Calculations on Pb2ZrSnO6 (#25) with PBEsol (remark: doubtful) yield a harmonic average of the effective mass of holes over crystal directions of 1.020 m0. Calculations on LiCuS (#216) (external pressure of 8 GPa) with PBEsol+U yield a frequency of the lowest Γ-point optical mode (negative values denote imaginary frequencies) of 226.6 1/cm and an average high-frequency dielectric constant of 6.423. With r²SCAN+D3(BJ), we obtain for InTe (indium(II) telluride) (#12) (external pressure of 1.5 GPa) (remark: doubtful: it includes the strain energy of another functional's geometry) an enthalpy with the R3m phase taken as zero of 10.76 meV per atom. Calculations on rock-salt PbSe (Fm-3m) (started as rocksalt) with MACE-MPA-0 (machine-learned potential) (remark: doubtful: it includes the strain energy of another functional's geometry) yield an energy relative to the Cmcm phase of -58.26 meV per atom.